DFT results

MgRhCuIn [Pmmm] was studied in HISS, where its calculated E_g equals 0.0 eV.